With DFT-LDA, we obtain for Ti4Ag4Cu4AlGa3 [P-43m] (remark: doubtful: it includes the strain energy of another functional's geometry) an energy of mixing ΔE<sub>mix</sub> (reference states: TiAgCuAl and TiAgCuGa, both in space group F-43m) of 0.136 meV per atom. With HSE06 hybrid DFT, we obtain for a neutral V<sub>Ir</sub> center in TaRu<sub>3</sub>IrCo<sub>3</sub> [P-4m2, No. 115] (32-atom host supercell) an average DOS within approximately ±0.4 eV of the Fermi level of 0.707 states/eV per atom.